Calculated properties

We ran transition-state theory with Eckart tunneling on r2SCAN-D4//ωB97X-D3(BJ) on the gas-phase abstraction Mo((CH3)3CN)2Cl2 + SiCl3 → Mo((CH3)3CN)2Cl + SiCl4 (remark: not checked against measurements; overstated, as the saddle lies below the reactants) and found that its log₁₀ of the rate coefficient in cm³ molecule⁻¹ s⁻¹ at 100 °C in the high-pressure limit is -16.7, its log₁₀ of the rate coefficient in cm³ molecule⁻¹ s⁻¹ at 200 °C in the high-pressure limit is -16.6, its log₁₀ of the rate coefficient in cm³ molecule⁻¹ s⁻¹ at 300 °C in the high-pressure limit is -16.4 and its log₁₀ of the rate coefficient in cm³ molecule⁻¹ s⁻¹ at 400 °C in the high-pressure limit is -16.3.
We ran transition-state theory with Eckart tunneling on PW6B95-D3(BJ)//ωB97X-D3(BJ) on the gas-phase protolysis TaCp(CO)4 + HCOOH → Ta(HCOO)(CO)4 + CpH (remark: the same calculation in ωB97M-V missed its lab check on rates) and found that its log₁₀ of the rate coefficient in cm³ molecule⁻¹ s⁻¹ at 100 °C in the high-pressure limit is -35.9, its log₁₀ of the rate coefficient in cm³ molecule⁻¹ s⁻¹ at 200 °C in the high-pressure limit is -31.6, its log₁₀ of the rate coefficient in cm³ molecule⁻¹ s⁻¹ at 300 °C in the high-pressure limit is -28.7 and its log₁₀ of the rate coefficient in cm³ molecule⁻¹ s⁻¹ at 400 °C in the high-pressure limit is -26.7.
We ran transition-state theory with Eckart tunneling on PW6B95-D3(BJ)//ωB97X-D3(BJ) on the gas-phase ligand exchange Mo(CH2CHCH2)Cp(CO)2 + SiH3N(CH3)2 → Mo(N(CH3)2)Cp(CO)2 + SiH3CH2CHCH2 (remark: not checked against measurements; a lower saddle may exist) and found that its log₁₀ of the rate coefficient in cm³ molecule⁻¹ s⁻¹ at 100 °C in the high-pressure limit is -43.3, its log₁₀ of the rate coefficient in cm³ molecule⁻¹ s⁻¹ at 200 °C in the high-pressure limit is -37.7, its log₁₀ of the rate coefficient in cm³ molecule⁻¹ s⁻¹ at 300 °C in the high-pressure limit is -34.1 and its log₁₀ of the rate coefficient in cm³ molecule⁻¹ s⁻¹ at 400 °C in the high-pressure limit is -31.5.
When the gas-phase proton-transfer reaction SiCl2(CH3)2 + HCl → SiCl3CH3 + CH4 is calculated with transition-state theory with Eckart tunneling on CCSD(T)//ωB97X-D3(BJ) (remark: the same calculation in ωB97M-V missed its lab check on rates), the log₁₀ of the rate coefficient in cm³ molecule⁻¹ s⁻¹ at 100 °C in the high-pressure limit is -41.3, the log₁₀ of the rate coefficient in cm³ molecule⁻¹ s⁻¹ at 200 °C in the high-pressure limit is -35.4, the log₁₀ of the rate coefficient in cm³ molecule⁻¹ s⁻¹ at 300 °C in the high-pressure limit is -31.5 and the log₁₀ of the rate coefficient in cm³ molecule⁻¹ s⁻¹ at 400 °C in the high-pressure limit is -28.8.
When the gas-phase reaction Si(CH3)3(N(CH3)2) + CH3SH → Si(CH3)3(SCH3) + HN(CH3)2 is calculated with transition-state theory with Eckart tunneling on PBE0-D3(BJ)//ωB97X-D3(BJ) (remark: the same calculation in ωB97M-V missed its lab check on rates; part of the path wasn't followed, so the barrier may be higher), the log₁₀ of the rate coefficient in cm³ molecule⁻¹ s⁻¹ at 100 °C in the high-pressure limit is -26.3, the log₁₀ of the rate coefficient in cm³ molecule⁻¹ s⁻¹ at 200 °C in the high-pressure limit is -24.0, the log₁₀ of the rate coefficient in cm³ molecule⁻¹ s⁻¹ at 300 °C in the high-pressure limit is -22.5 and the log₁₀ of the rate coefficient in cm³ molecule⁻¹ s⁻¹ at 400 °C in the high-pressure limit is -21.5.
When the Co(PF3)4 + H2 abstraction channel of the gas-phase H + CoH(PF3)4 reaction is calculated with transition-state theory with Eckart tunneling on PBE0-D3(BJ)//ωB97X-D3(BJ) (remark: not checked against measurements; in ωB97M-V at 300 °C it's limited by collisions, so only an upper bound; part of the path wasn't followed, so the barrier may be higher; overstated, as the saddle lies below the reactants), the log₁₀ of the rate coefficient in cm³ molecule⁻¹ s⁻¹ at 100 °C in the high-pressure limit is -8.7, the log₁₀ of the rate coefficient in cm³ molecule⁻¹ s⁻¹ at 200 °C in the high-pressure limit is -8.6, the log₁₀ of the rate coefficient in cm³ molecule⁻¹ s⁻¹ at 300 °C in the high-pressure limit is -8.6 and the log₁₀ of the rate coefficient in cm³ molecule⁻¹ s⁻¹ at 400 °C in the high-pressure limit is -8.5.
We ran transition-state theory with Eckart tunneling on PBE0-D3(BJ)//ωB97X-D3(BJ) on the oxidative-addition channel of the gas-phase Ir(acac)(CO)2 + PH3 reaction leading to IrH(acac)(PH2)(CO)2 (acac: acetylacetonate) (remark: the same calculation in ωB97M-V missed its lab check on rates; may be far slower at low pressure) and found that its log₁₀ of the rate coefficient in cm³ molecule⁻¹ s⁻¹ at 100 °C in the high-pressure limit is -24.7, its log₁₀ of the rate coefficient in cm³ molecule⁻¹ s⁻¹ at 200 °C in the high-pressure limit is -22.3, its log₁₀ of the rate coefficient in cm³ molecule⁻¹ s⁻¹ at 300 °C in the high-pressure limit is -20.7 and its log₁₀ of the rate coefficient in cm³ molecule⁻¹ s⁻¹ at 400 °C in the high-pressure limit is -19.5.
When the bimolecular gas-phase exchange SiH3N(CH3)2 + SiF4 → SiH2FN(CH3)2 + SiHF3 is calculated with transition-state theory with Eckart tunneling on r2SCAN-D4//ωB97X-D3(BJ) (remark: not checked against measurements), the log₁₀ of the rate coefficient in cm³ molecule⁻¹ s⁻¹ at 100 °C in the high-pressure limit is -32.0, the log₁₀ of the rate coefficient in cm³ molecule⁻¹ s⁻¹ at 200 °C in the high-pressure limit is -28.4, the log₁₀ of the rate coefficient in cm³ molecule⁻¹ s⁻¹ at 300 °C in the high-pressure limit is -25.9 and the log₁₀ of the rate coefficient in cm³ molecule⁻¹ s⁻¹ at 400 °C in the high-pressure limit is -24.2.
We ran transition-state theory with Eckart tunneling on PW6B95-D3(BJ)//ωB97X-D3(BJ) on the gas-phase oxidative addition Rh(hfac)(CO)2 + CH3OH → RhH(CH3O)(hfac)(CO)2, hfac = 1,1,1,5,5,5-hexafluoropentane-2,4-dionate (hfac: hexafluoroacetylacetonate) (remark: the same calculation in ωB97M-V missed its lab check on rates; may be far slower at low pressure) and found that its log₁₀ of the rate coefficient in cm³ molecule⁻¹ s⁻¹ at 100 °C in the high-pressure limit is -39.4, its log₁₀ of the rate coefficient in cm³ molecule⁻¹ s⁻¹ at 200 °C in the high-pressure limit is -34.1, its log₁₀ of the rate coefficient in cm³ molecule⁻¹ s⁻¹ at 300 °C in the high-pressure limit is -30.6 and its log₁₀ of the rate coefficient in cm³ molecule⁻¹ s⁻¹ at 400 °C in the high-pressure limit is -28.2.
We ran transition-state theory with Eckart tunneling on PBE0-D3(BJ)//ωB97X-D3(BJ) on the gas-phase reaction Hf(CH3O)(MeCp)2(CH3) + SiH(NH2)3 → HfH(CH3O)(MeCp)(CH3) + Si(NH2)3(cyclo[C(CH3)CHCHCHCH]) (second reactant: a molecular model of a hydride on nitride; surface modeled: silicon nitride) (remark: not checked against measurements; another of the model's groups binds in the highest saddle, which may lie too low) and found that its log₁₀ of the rate coefficient in cm³ molecule⁻¹ s⁻¹ at 100 °C in the high-pressure limit is -38.3, its log₁₀ of the rate coefficient in cm³ molecule⁻¹ s⁻¹ at 200 °C in the high-pressure limit is -33.8, its log₁₀ of the rate coefficient in cm³ molecule⁻¹ s⁻¹ at 300 °C in the high-pressure limit is -30.8 and its log₁₀ of the rate coefficient in cm³ molecule⁻¹ s⁻¹ at 400 °C in the high-pressure limit is -28.7.
When the gas-phase oxygen transfer Cu(acac) + N2O → CuO(acac) + N2 (acac: acetylacetonate) is calculated with transition-state theory with Eckart tunneling on ωB97M-V//ωB97X-D3(BJ) (remark: this method missed its lab check on rates; needs a change of spin, so may be far slower; a path in another spin may be far faster; a far lower saddle may exist), the base-10 logarithm of the bimolecular rate constant in cm³ molecule⁻¹ s⁻¹ for the triplet path at 100 °C in the high-pressure limit is -32.0, the base-10 logarithm of the bimolecular rate constant in cm³ molecule⁻¹ s⁻¹ for the triplet path at 200 °C in the high-pressure limit is -28.0, the base-10 logarithm of the bimolecular rate constant in cm³ molecule⁻¹ s⁻¹ for the triplet path at 300 °C in the high-pressure limit is -25.4 and the base-10 logarithm of the bimolecular rate constant in cm³ molecule⁻¹ s⁻¹ for the triplet path at 400 °C in the high-pressure limit is -23.6.
When the gas-phase oxidative addition Rh(C2H4)(acac) + CH4 → RhH(C2H4)(acac)(CH3) (acac: acetylacetonate) is calculated with transition-state theory with Eckart tunneling on r2SCAN-D4//ωB97X-D3(BJ) (remark: the same calculation in ωB97M-V missed its lab check on rates; overstated, as the saddle lies below the reactants; may be far slower at low pressure), the log₁₀ of the rate coefficient in cm³ molecule⁻¹ s⁻¹ at 100 °C in the high-pressure limit is -9.5, the log₁₀ of the rate coefficient in cm³ molecule⁻¹ s⁻¹ at 200 °C in the high-pressure limit is -10.0, the log₁₀ of the rate coefficient in cm³ molecule⁻¹ s⁻¹ at 300 °C in the high-pressure limit is -10.5 and the log₁₀ of the rate coefficient in cm³ molecule⁻¹ s⁻¹ at 400 °C in the high-pressure limit is -10.8.
We ran transition-state theory with Eckart tunneling on PBE0-D3(BJ)//ωB97X-D3(BJ) on the gas-phase insertion pathway from SiCl(CH3)3 + SiHCl to CH3Si(CH3)2SiHCl2 (remark: the same calculation in ωB97M-V missed its lab check on rates; may be far slower at low pressure) and found that its log₁₀ of the rate coefficient in cm³ molecule⁻¹ s⁻¹ at 100 °C in the high-pressure limit is -14.6, its log₁₀ of the rate coefficient in cm³ molecule⁻¹ s⁻¹ at 200 °C in the high-pressure limit is -14.6, its log₁₀ of the rate coefficient in cm³ molecule⁻¹ s⁻¹ at 300 °C in the high-pressure limit is -14.6 and its log₁₀ of the rate coefficient in cm³ molecule⁻¹ s⁻¹ at 400 °C in the high-pressure limit is -14.6.
We ran transition-state theory with Eckart tunneling on ωB97M-V//ωB97X-D3(BJ) on the gas-phase proton-transfer reaction IrF6 + CH3SH → Ir(CH3S)F5 + HF (remark: this method missed its lab check on rates; one step's saddle wasn't found in DFT; needs a change of spin, so may be far slower; strong spin-orbit coupling is left out) and found that its decadic logarithm of the limiting high-pressure rate constant k∞ in cm³ molecule⁻¹ s⁻¹ at 100 °C on the quartet potential energy surface is -13.2, its decadic logarithm of the limiting high-pressure rate constant k∞ in cm³ molecule⁻¹ s⁻¹ at 200 °C on the quartet potential energy surface is -13.1, its decadic logarithm of the limiting high-pressure rate constant k∞ in cm³ molecule⁻¹ s⁻¹ at 300 °C on the quartet potential energy surface is -12.9 and its decadic logarithm of the limiting high-pressure rate constant k∞ in cm³ molecule⁻¹ s⁻¹ at 400 °C on the quartet potential energy surface is -12.8.
When the gas-phase protolysis TaCp(CO)4 + HBr → TaBr(CO)4 + CpH is calculated with transition-state theory with Eckart tunneling on ωB97M-V//ωB97X-D3(BJ) (remark: this method missed its lab check on rates), the log₁₀ of the rate coefficient in cm³ molecule⁻¹ s⁻¹ at 100 °C in the high-pressure limit is -33.5, the log₁₀ of the rate coefficient in cm³ molecule⁻¹ s⁻¹ at 200 °C in the high-pressure limit is -29.3, the log₁₀ of the rate coefficient in cm³ molecule⁻¹ s⁻¹ at 300 °C in the high-pressure limit is -26.6 and the log₁₀ of the rate coefficient in cm³ molecule⁻¹ s⁻¹ at 400 °C in the high-pressure limit is -24.6.
When the gas-phase proton-transfer reaction Al(C2H5)2F + HF → Al(C2H5)F2 + C2H6 is calculated with transition-state theory with Eckart tunneling on r2SCAN-D4//ωB97X-D3(BJ) (remark: the same calculation in ωB97M-V missed its lab check on rates; overstated, as the saddle lies below the reactants), the log₁₀ of the rate coefficient in cm³ molecule⁻¹ s⁻¹ at 100 °C in the high-pressure limit is -9.4, the log₁₀ of the rate coefficient in cm³ molecule⁻¹ s⁻¹ at 200 °C in the high-pressure limit is -9.8, the log₁₀ of the rate coefficient in cm³ molecule⁻¹ s⁻¹ at 300 °C in the high-pressure limit is -10.3 and the log₁₀ of the rate coefficient in cm³ molecule⁻¹ s⁻¹ at 400 °C in the high-pressure limit is -10.6.
When the bimolecular gas-phase exchange NbBr5 + BCl3 → NbBr4Cl + BBrCl2 is calculated with transition-state theory with Eckart tunneling on PW6B95-D3(BJ)//ωB97X-D3(BJ) (remark: not checked against measurements), the log₁₀ of the rate coefficient in cm³ molecule⁻¹ s⁻¹ at 100 °C in the high-pressure limit is -16.9, the log₁₀ of the rate coefficient in cm³ molecule⁻¹ s⁻¹ at 200 °C in the high-pressure limit is -16.5, the log₁₀ of the rate coefficient in cm³ molecule⁻¹ s⁻¹ at 300 °C in the high-pressure limit is -16.2 and the log₁₀ of the rate coefficient in cm³ molecule⁻¹ s⁻¹ at 400 °C in the high-pressure limit is -16.0.
We ran transition-state theory with Eckart tunneling on ωB97M-V//ωB97X-D3(BJ) on the gas-phase proton-transfer reaction Ga(CH3)2(OH) + H2O → Ga(CH3)(OH)2 + CH4 (remark: this method missed its lab check on rates) and found that its log₁₀ of the rate coefficient in cm³ molecule⁻¹ s⁻¹ at 100 °C in the high-pressure limit is -21.3, its log₁₀ of the rate coefficient in cm³ molecule⁻¹ s⁻¹ at 200 °C in the high-pressure limit is -19.8, its log₁₀ of the rate coefficient in cm³ molecule⁻¹ s⁻¹ at 300 °C in the high-pressure limit is -18.7 and its log₁₀ of the rate coefficient in cm³ molecule⁻¹ s⁻¹ at 400 °C in the high-pressure limit is -17.9.
We ran transition-state theory with Eckart tunneling on ωB97M-V//ωB97X-D3(BJ) on the bimolecular gas-phase exchange Al(CH3)2Cl + SiH2I2 → Al(CH3)ClI + SiH2ICH3 (remark: not checked against measurements) and found that its log₁₀ of the rate coefficient in cm³ molecule⁻¹ s⁻¹ at 100 °C in the high-pressure limit is -28.0, its log₁₀ of the rate coefficient in cm³ molecule⁻¹ s⁻¹ at 200 °C in the high-pressure limit is -25.4, its log₁₀ of the rate coefficient in cm³ molecule⁻¹ s⁻¹ at 300 °C in the high-pressure limit is -23.7 and its log₁₀ of the rate coefficient in cm³ molecule⁻¹ s⁻¹ at 400 °C in the high-pressure limit is -22.4.
When the gas-phase proton-transfer reaction Ti(NH2)Cl3 + NH3 → Ti(NH2)2Cl2 + HCl is calculated with transition-state theory with Eckart tunneling on r2SCAN-D4//ωB97X-D3(BJ) (remark: the same calculation in ωB97M-V missed its lab check on rates), the log₁₀ of the rate coefficient in cm³ molecule⁻¹ s⁻¹ at 100 °C in the high-pressure limit is -21.5, the log₁₀ of the rate coefficient in cm³ molecule⁻¹ s⁻¹ at 200 °C in the high-pressure limit is -19.9, the log₁₀ of the rate coefficient in cm³ molecule⁻¹ s⁻¹ at 300 °C in the high-pressure limit is -18.9 and the log₁₀ of the rate coefficient in cm³ molecule⁻¹ s⁻¹ at 400 °C in the high-pressure limit is -18.1.
When the gas-phase abstraction Rh(C2H4)2(acac) + NH2 → Rh(CH3C(O)CHC(CH2)O)(C2H4)2 + NH3 (acac: acetylacetonate) is calculated with transition-state theory with Eckart tunneling on PW6B95-D3(BJ)//ωB97X-D3(BJ) (remark: not checked against measurements), the log₁₀ of the rate coefficient in cm³ molecule⁻¹ s⁻¹ at 100 °C in the high-pressure limit is -15.2, the log₁₀ of the rate coefficient in cm³ molecule⁻¹ s⁻¹ at 200 °C in the high-pressure limit is -14.8, the log₁₀ of the rate coefficient in cm³ molecule⁻¹ s⁻¹ at 300 °C in the high-pressure limit is -14.5 and the log₁₀ of the rate coefficient in cm³ molecule⁻¹ s⁻¹ at 400 °C in the high-pressure limit is -14.3.
We ran transition-state theory with Eckart tunneling on PW6B95-D3(BJ)//ωB97X-D3(BJ) on the gas-phase proton-transfer reaction ZrF4 + HBr → ZrBrF3 + HF (remark: the same calculation in ωB97M-V missed its lab check on rates) and found that its log₁₀ of the rate coefficient in cm³ molecule⁻¹ s⁻¹ at 100 °C in the high-pressure limit is -15.9, its log₁₀ of the rate coefficient in cm³ molecule⁻¹ s⁻¹ at 200 °C in the high-pressure limit is -15.2, its log₁₀ of the rate coefficient in cm³ molecule⁻¹ s⁻¹ at 300 °C in the high-pressure limit is -14.7 and its log₁₀ of the rate coefficient in cm³ molecule⁻¹ s⁻¹ at 400 °C in the high-pressure limit is -14.4.